Calculated properties

DFT-HSE06 run on SnCo2Zr2Te (#160) finished: calculated E_gap = 1.37 eV
GW (G0W0@r²SCAN) run on K2Ge2TaNbO10 (Pna21), start: r²SCAN finished: calculated E_gap = 6.10 eV
HSEsol run on Ga2LiCsS2Cl4 (#1) finished: calculated E_gap = 4.78 eV
r²SCAN+rVV10 run on Ga3Se2S (#12) finished: calculated E_gap = 2.11 eV
HSE06+D3 run on silver gallium ditelluride (#160) finished: calculated E_gap = 0.00 eV [experimental value: AgGaTe2 (chalcopyrite, I-42d): band gap 1.32 eV (300 K)]
DFT-HSE06 run on PbBaSe2 (#141) finished: calculated E_gap = 2.19 eV
DFT-HSE06 run on zinc selenite (#62) finished: calculated E_gap = 5.18 eV
DFT-r2SCAN run on rock-salt ScP (Fm-3m) finished: calculated E_gap = 0.00 eV [experimental value: band gap 1.1 eV (p to d gap)]